Simulation summary

r²SCAN predicts that tetragonal NbPdW [P4/nmm] has an electric field gradient Vzz at Pd of -7.56 ×10²¹ V/m², an asymmetry parameter of the electric field gradient at Pd of 0.00, an absolute value of the nuclear quadrupole coupling constant of palladium of 121 MHz and a highest zero-field quadrupole resonance frequency of the Pd nuclei of 36.2 MHz. r²SCAN gives tetragonal MgMn5S8 [I-4m2] a logarithmic volume derivative of the magnetic moment of 0.37 and a bulk modulus under hydrostatic loading of 73.3 GPa. r2SCAN+U predicts that tetragonal CdCuF4 [I4/mcm] has a minimum Cu–F interatomic distance of 1.90 Å and a minimum Cd–F interatomic distance of 2.32 Å. GW (G0W0 from r2SCAN) predicts that monoclinic Na4P2S6 [C2/m] has a calculated lowest direct bandgap of 5.31 eV, a quasiparticle renormalization factor Z at the VBM of 0.78 and a quasiparticle renormalization factor Z at the CBM of 0.81. r²SCAN predicts that orthorhombic GeRh6V5 [Immm] has a minimum V–Rh interatomic distance of 2.49 Å, a minimum Rh–Ge interatomic distance of 2.51 Å and a distance between nearest vanadium atoms of 2.62 Å. r2SCAN+rVV10 gives triclinic C11H14BrNO3S [P-1] a C24 of 1.1 GPa, a C25 of 1.0 GPa, a C26 of 2.0 GPa, a C34 of -2.2 GPa, a C35 of -2.5 GPa and a C36 of -0.7 GPa. r2SCAN+U gives hexagonal Ba3Cr2O9W [P6_3/mmc] an in-plane electron effective mass m*ab of 1.2 m₀. r²SCAN gives orthorhombic Ag4AuSn [Amm2] a C44 of 20.3 GPa, a C55 of 21.3 GPa and a C66 of 24.6 GPa. In the lab, O3PrSc (Pnma) shows a band gap of 4.74 eV. HSE06 predicts that perovskite O3PrSc (remark: 4f levels left out) has a calculated lowest direct bandgap of 6.09 eV. r²SCAN gives hexagonal Mn2Si [P6_3/mmc] a μ0M of 1.86 T and a Fermi-level spin polarization of 34 %. r2SCAN with spin–orbit coupling gives monoclinic Cd3(C4O4)2(OH)2 [C2/m] a valence-band spin splitting of 0.00 meV, a valence-band linear Rashba/Dresselhaus spin-splitting coefficient of 0.00 eV Å, a spin-splitting energy ΔE (CB) of 0.00 meV and a k-linear conduction-band spin-splitting coefficient of 0.00 eV Å. Experiment gives CdTe (F-43m) a refractive index of 2.67 (infrared). Experiment gives CdTe (zincblende, F-43m) an electronic permittivity of 7.1 (300 K). r2SCAN+rVV10 shifted to the HSE06 gap predicts that hexagonal CdTe [P6_3/m] has a long-wavelength index of refraction of 2.44, an ε_inf of 5.95, a refractive index n (λ = 589 nm) of 2.81, a double refraction at long wavelengths of 0.038, an optical anisotropy Δn (589 nm) of 0.030 and a lowest photon energy with direct absorption coefficient α_dir ≥ 1 μm⁻¹ of 1.82 eV.